Compound & Symmetry & Case & Theory & Result \\
\hline
ZrP & Fm-3m & - & r2SCAN+rVV10 & B_0 145 GPa \\
BiMnSbSeS₃ & Cmc2₁ & (001) surface & r2SCAN+rVV10 & specific surface energy 0.2 J/m2 \\